First-principles data

According to HSE, Cd2TeSe in P-4m2 has a ΔE_f of -0.66 eV per atom.

According to r²SCAN, Rh2Ir2Si3As in Pc has a ΔE_f of -0.72 eV per atom.

According to vdW-DF3-opt2, Ta2Pb3S4 in R-3m has a ΔE_f of -0.83 eV per atom.

At the HSE level, ZnCuAgSiTe4 in Pc shows a ΔE_f of -0.31 eV per atom.

At the r²SCAN+rVV10 level, Al3GaSb4 in Pmn2_1 shows a ΔE_f of -0.21 eV per atom.

According to r²SCAN+rVV10, Ta13W6Pb in P4/mmm has a ΔE_f of -0.01 eV per atom.

At the r²SCAN+rVV10 level, Bi4Sn3Ti9Cs in P-6m2 shows a ΔE_f of -0.34 eV per atom.

At the r²SCAN+U+rVV10 level, VO2F (vanadium dioxyfluoride) in P2_1/c shows a ΔE_f of -2.44 eV per atom.

At the r²SCAN level, Ag3Y4F18 in I-43m shows a ΔE_f of -3.26 eV per atom.

According to r²SCAN, PdNiV6 in Pm-3 has a ΔE_f of -0.15 eV per atom.

At the r²SCAN level, Zn2Co6N in Fm-3m shows a ΔE_f of 0.04 eV per atom.

According to r²SCAN+U, MoTa2O6 in C2/m has a ΔE_f of -2.72 eV per atom.

According to r²SCAN, Co11Sc3B4 in P6/mmm has a ΔE_f of -0.31 eV per atom.

According to r²SCAN, Ga11CuTi4 in I4/mmm has a ΔE_f of -0.38 eV per atom.

According to r²SCAN, Ruddlesden–Popper Sn2Ba3O7 has a ΔE_f of -2.55 eV per atom.

At the r²SCAN level, Cr3Se4 in Fd-3m shows a ΔE_f of -0.80 eV per atom.

At the r²SCAN level, CuZr4Sc3Si5AsS5 in Cmcm shows a ΔE_f of -1.34 eV per atom.

According to vdW-DF3-opt2, In3W4Se11 in P3 has a ΔE_f of -0.49 eV per atom.

According to r²SCAN, Cs4InGa3Se8 in Cc has a ΔE_f of -1.17 eV per atom.

At the r²SCAN level, Pt2GeAsSe2 in P2_1 shows a ΔE_f of -0.52 eV per atom.

According to r²SCAN, AgCu2NbSe4 in P-42m has a ΔE_f of -0.58 eV per atom.

At the r²SCAN+rVV10 level, Cd3ZnTe2Se2 in Pmn21 shows a ΔE_f of -0.62 eV per atom.

According to HSE06+D3, CsGeBr3 (cesium germanium bromide) in Cmc2_1 has a ΔE_f of -1.23 eV per atom.

According to r²SCAN, ZrPa2N3 in P6_3/mmc has a ΔE_f of -1.78 eV per atom.

According to HSE, Mn14CuS14At in I-4 has a ΔE_f of -1.11 eV per atom.

According to r²SCAN, SnLa2O in Pnma has a ΔE_f of -2.02 eV per atom.

According to r²SCAN+U, Mo2Cs3O8 in C2/c has a ΔE_f of -2.02 eV per atom.

At the r²SCAN+rVV10 level, LuVO4 (lutetium orthovanadate) in C2/m shows a ΔE_f of -3.24 eV per atom.

At the r²SCAN+rVV10 level, SnGe8 in P-3 shows a ΔE_f of 0.02 eV per atom.

At the r²SCAN level, Ni15Zr6Si7 in R3m (spin polarization neglected) shows a ΔE_f of -0.76 eV per atom.

According to r²SCANh, Ti2K2S5 in C2/c has a ΔE_f of -1.58 eV per atom.

At the HSE level, SnGaCuSeS3 in Pc shows a ΔE_f of -0.56 eV per atom.